DFT results

Formula & Symmetry & Functional & Density of states within about 0.2 eV of the Fermi level [states/eV per atom] & Spin polarisation near the Fermi level [%] & Largest spin moment on one atom [μB] \\
\hline
BaVO2S & Pmm2, orthorhombic & DFT (PBEsol) & 0.409 & 74.94 & 0.715 \\